First-principles data

Ga7P2As4Sb (space group Cm, #8), neutral As-on-Ga antisite (As_Ga) (site 2 of 7), 42-atom cell, from the pure elements by rMS-RPBEl (remark: doubtful: it includes the strain energy of another functional's geometry) → defect formation energy 2.1 eV